First-principles data

crystal & symmetry & system & functional & remark & theoretical VBM–CBM gap [eV] \\
\hline
monoclinic Sr2AlGeAs(100) & P21/m, No. 11 & thickness t = 14.6 Å & DFT-PBEsol & doubtful: the gap is so narrow that the bands may be crossed or inverted & 0.02 \\